wurtzite GaN (space group P63mc), Ca on Ga's site next to In on Ga's site, charge +1, spin 1, about Cs symmetry, nucleus: Ga with 4 N at 1.93 to 1.96 Å, 1.96 Å from the atom with the most spin, mean of 2 alike
functional: HSE06
remark: the isotropic part lacks core polarization
isotropic hyperfine parameter a(⁶⁹Ga): -50.2 MHz
axial hyperfine coupling constant b of ⁶⁹Ga (with A∥ = a + 2b): 0.95 MHz